Calculated properties

crystal & system & theory & remark & barrier for the same area of wall without the defect [eV] \\
\hline
Y-doped 180° (100) domain wall (Y on the Hf site) in the polar orthorhombic Pca2_1 phase of HfO2 & defect at (0, 0, 0) of the nonpolar prototype cell, charge state -1, one per 51 Å² of a wall that preserves the tetragonal pattern and polar-layer registry and moves with each O staying in its cation tetrahedron & HSE06 on r2SCAN+rVV10 geometries & not checked against measurements; depends on the cell's width & 0.337 \\
a vacancy of O at the 180° domain wall on (100) in polar orthorhombic (Pca21) HfO2 & with the tetragonal pattern reversed and the polar layers in register, charge +2, defect at (0.25, 0.75, 0.25) of the non-polar parent's cell, 3-fold O site, one defect per 51 Å² of wall, wall moving with oxygen crossing the cation plane & HSE06 on r2SCAN+rVV10 geometries & not checked against measurements & 0.097 \\
N in place of O at the 180° domain wall on (100) in tetragonal PbTiO3 & with a and b clamped to SrTiO3, charge -1, defect at (0.5, 0.5, 0) of the non-polar parent's cell, one defect per 65 Å² of wall, wall moving held flat & r2SCAN+rVV10 & not checked against measurements & 0.317 \\
Al in place of Hf paired with a vacancy of O at the 180° domain wall on (010) in polar orthorhombic (Pca21) Hf0.5Zr0.5O2 & with the tetragonal pattern kept and the polar layers in register, cations ordered in planes that alternate along c, charge +1, defect at (0, 0, 0) and (0.25, -0.25, 0.25) of the non-polar parent's cell, 3-fold O site, one defect per 53 Å² of wall, wall moving with oxygen staying in its cation tetrahedron & HSE06 on r2SCAN+rVV10 geometries & not checked against measurements & 0.145 \\
polar orthorhombic Pca2₁ ZrO2 with La on an Zr site paired with a vacant O site at the 180° domain wall on (100) & with the tetragonal pattern reversed and the polar layers in register, charge +1, defect at (0, 0, 0) and (0.25, -0.25, -0.25) of the non-polar parent's cell, 3-fold O site, one defect per 51 Å² of wall, wall moving with oxygen crossing the cation plane & HSE06 on r2SCAN+rVV10 geometries & not checked against measurements & 0.079 \\
La-doped 180° (010) domain wall (La on the Hf site) in the polar orthorhombic Pca2_1 phase of Hf0.5Zr0.5O2 & with the tetragonal pattern kept and the polar layers in register, cations ordered in planes that alternate along c, at -2% biaxial strain across the polar axis, charge -1, defect at (0, 0, 0) of the non-polar parent's cell, one defect per 53 Å² of wall, wall moving with oxygen staying in its cation tetrahedron & PBEsol on r2SCAN+rVV10 geometries & not checked against measurements & 0.130 \\
La in place of Hf paired with a vacancy of O at the 180° domain wall on (110) in polar orthorhombic (Pca21) HfO2 & with the tetragonal pattern reversed and the polar layers in register, charge +1, defect at (0, 0, 0) and (0.25, -0.25, 0.25) of the non-polar parent's cell, 3-fold O site, one defect per 73 Å² of wall, wall moving with oxygen crossing the cation plane & r2SCAN+rVV10 & not checked against measurements; depends on the cell's width & 0.264 \\
Sn in place of Al at the 180° domain wall on (11-20) in wurtzite AlN & the armchair inversion boundary, charge +1, one defect per 107 Å² of wall, wall moving held flat & PBEsol on r2SCAN+rVV10 geometries & not checked against measurements & 1.873 \\
Al in place of Hf paired with a vacancy of O at the 180° domain wall on (010) in polar orthorhombic (Pca21) HfO2 & with the tetragonal pattern kept and the polar layers in register, charge +1, defect at (0, 0, 0) and (0.25, -0.25, 0.25) of the non-polar parent's cell, 3-fold O site, one defect per 53 Å² of wall, wall moving with oxygen staying in its cation tetrahedron & r2SCAN+rVV10 & not checked against measurements & 0.264 \\
Gd in place of Hf paired with a vacancy of O at the 180° domain wall on (010) in polar orthorhombic (Pca21) HfO2 & with the tetragonal pattern reversed and the polar layers in register, which is locally Pbca, charge +1, defect at (0, 0, 0) and (0.25, -0.25, -0.25) of the non-polar parent's cell, 3-fold O site, one defect per 53 Å² of wall, wall moving with oxygen crossing the cation plane & r2SCAN on r2SCAN+rVV10 geometries & not checked against measurements & 0.856 \\
polar orthorhombic Pca2₁ ZrO2 with Y on an Zr site paired with a vacant O site at the 180° domain wall on (100) & with the tetragonal pattern reversed and the polar layers in register, charge +1, defect at (0, 0, 0) and (0.25, -0.25, -0.25) of the non-polar parent's cell, 3-fold O site, one defect per 51 Å² of wall, wall moving with oxygen crossing the cation plane & LDA on r2SCAN+rVV10 geometries & not checked against measurements & 0.103 \\
N-doped 180° (010) domain wall (N on the O site) in the polar orthorhombic Pca2_1 phase of Hf0.5Zr0.5O2 & tetragonal distortion in phase across the boundary, polar layers not offset, cation planes alternating along the c axis, net charge -1, defect at nonpolar parent coordinates (0.25, 0.25, 0.25), O site of coordination number 4, 53 Å² of boundary per defect, boundary motion with O confined to its cation tetrahedron & r2SCAN+rVV10 & not checked against measurements & 0.141 \\
Be substituting for Al at the 180° domain wall on (10-10) in wurtzite AlN & zigzag IDB*, defect charge -1 e, 1 defect/93 Å² of domain wall, wall constrained to stay flat while moving & r2SCAN+rVV10 & not checked against measurements & 3.109 \\
a proton bound to O at the 180° domain wall on (010) in polar orthorhombic (Pca21) HfO2 & with the tetragonal pattern reversed and the polar layers in register, which is locally Pbca, charge +1, defect at (0.25, 0.25, 0.25) of the non-polar parent's cell, 4-fold O site, one defect per 53 Å² of wall, wall moving with oxygen crossing the cation plane & LDA on r2SCAN+rVV10 geometries & not checked against measurements & 0.840 \\
Sr in place of Hf at the 180° domain wall on (100) in polar orthorhombic (Pca21) HfO2 & with the tetragonal pattern kept and the polar layers in register, charge -2, defect at (0, 0, 0) of the non-polar parent's cell, one defect per 51 Å² of wall, wall moving with oxygen staying in its cation tetrahedron & HSE06 on r2SCAN+rVV10 geometries & not checked against measurements; depends on the cell's width & 0.337 \\
Fe in place of Ti paired with a vacancy of O at the head-to-tail 90° domain wall on (101) in tetragonal PbTiO3 & charge +1, defect at (0.5, 0.5, 0.5) and (0.5, 0.5, 1) of the non-polar parent's cell, one defect per 89 Å² of wall & r2SCAN on r2SCAN+rVV10 geometries & not checked against measurements; a lower bound & 0.047 \\
Ca substituting for Al at the 180° domain wall on (10-10) in wurtzite AlN & zigzag IDB*, defect charge -1 e, 1 defect/93 Å² of domain wall, wall constrained to stay flat while moving & r2SCAN on r2SCAN+rVV10 geometries & not checked against measurements & 3.110 \\
La substituting for Zn at the 180° domain wall on (21-30) in wurtzite ZnO & kinked IDB*, kink spacing 2½ cells, migrating by kink motion, charge state +1, one defect per 89 Å² of wall & PBEsol on r2SCAN+rVV10 geometries & not checked against measurements & 0.482 \\
tetragonal BaTiO3 with a barium vacancy at a 180° domain wall on the (100) plane & coherently strained on SrTiO3, defect in the -2 charge state at (0, 0, 0) of the non-polar reference cell, areal defect density on the wall 1/65 Å⁻², flat-wall migration & LDA on r2SCAN+rVV10 geometries & not checked against measurements; may not be converged with the cell's length & 0.350 \\
wz-ZnO with V_O at the 180° DW on (11-20) & armchair inversion domain boundary, defect charge state +2, one defect per 116 Å² of wall area, wall kept planar as it moves & PBEsol on r2SCAN+rVV10 geometries & not checked against measurements & 0.956 \\
polar orthorhombic Pca2₁ Hf0.5Zr0.5O2 with Y on an Hf site paired with a vacant O site at the 180° domain wall on (100) & tetragonal pattern: kept, polar layers: in register, cation order: alternating planes along c, defect charge: +1, positions in nonpolar parent cell: (0, 0, 0) and (0.25, -0.25, -0.25), O site coordination: 3, wall area per defect: 51 Å², wall motion path: O stays in its cation tetrahedron & r2SCAN+rVV10 & not checked against measurements; depends on the cell's width & 0.281 \\
wz-AlN with V_N at the 180° DW on (10-10) & zigzag IDB* kept flat while moving past a defect of charge +1, one per 93 Å² of wall, crystal biaxially strained by +2% in the basal plane & r2SCAN+rVV10 & not checked against measurements & 2.525 \\
Sc-for-Al and O-for-N co-substitution pair at the (21-30) 180° domain wall of wurtzite-structure AlN & an IDB* broken by a kink at every 2.5 cells, which steps forward by shifting these kinks along, carrying one defect of charge +1 on every 82 Å² of wall, placed at (0.333, 0.667, 0) and (0.333, 0.667, -0.5) in the cell of the non-polar parent & r2SCAN+rVV10 & not checked against measurements & 1.025 \\
protonic defect bonded to O at the (010) 180° domain wall of ferroelectric orthorhombic Hf0.5Zr0.5O2 (space group Pca2₁) & with tetragonal displacements inverted across the wall and no slip of the polar layers, giving local Pbca order, alternating cation planes normal to c, charge state +1, 4-fold coordinated oxygen site at (0.25, 0.25, 0.25) in reduced coordinates of the nonpolar parent, 53 Å² of wall per defect, wall motion taking oxygen across the cation plane & r2SCAN on r2SCAN+rVV10 geometries & not checked against measurements & 0.774 \\
Si_Hf at the head-to-tail 90° (011) DW in o-HfO2 (Pca21) & twin variants related by abc → acb, charge state 0, defect coordinates (0.5, 0.5, 0) referred to the paraelectric parent cell, one defect in 74 Å² of wall, wall moves by O displacements within the original cation tetrahedra & LDA on r2SCAN+rVV10 geometries & not checked against measurements & 0.088 \\
W substituting for Nb at a (11-20)-oriented 180° domain wall in R3c LiNbO3 & Y-wall, charge state +1, defect site (0, 0, 0) in rhombohedral coordinates of the non-polar reference structure, 82 Å² wall area per defect & r2SCAN+rVV10 & not checked against measurements & 0.212 \\
V_Al–O_N complex at the 180° (10-10) domain wall in wurtzite AlN & IDB* (zigzag) domain wall, total defect charge q = -2, defect at x, y, z = (0.333, 0.667, 0) and (0.333, 0.667, -0.5) in the non-polar parent phase cell, one per 93 Å² of wall area, no bowing or kinks during wall motion & LDA on r2SCAN+rVV10 geometries & not checked against measurements & 2.976 \\
Sr in place of Hf at the 180° domain wall on (100) in polar orthorhombic (Pca21) Hf0.5Zr0.5O2 & with the tetragonal pattern reversed and the polar layers in register, cations ordered in planes that alternate along c, charge -2, defect at (0, 0, 0) of the non-polar parent's cell, one defect per 51 Å² of wall, wall moving with oxygen crossing the cation plane & r2SCAN on r2SCAN+rVV10 geometries & not checked against measurements & 0.105 \\
C substituting for N at the 180° domain wall on (11-20) in wurtzite AlN & armchair inversion domain boundary, defect charge state -1, one defect per 107 Å² of wall area, wall kept planar as it moves & HSE06 on r2SCAN+rVV10 geometries & not checked against measurements & 2.017 \\
Ta substituting for Ga at the 180° domain wall on (21-30) in wurtzite GaN & kinked IDB*, kink spacing 2½ cells, migrating by kink motion, charge state +2, one defect per 87 Å² of wall & LDA on r2SCAN+rVV10 geometries & not checked against measurements & 1.146 \\